Simulation summary

Formula	Space group	System	Method	Density of states within about 0.2 eV of the Fermi energy [states/eV per atom]	Electron spin polarization in an energy window around EF [%]	Largest local spin magnetic moment μ_spin [Bohr magnetons]
CoCu4Ni(11-20) surface	P3m1, #156	slab thickness = 6.2 Å	PBEsol	0.746	-53.74	1.877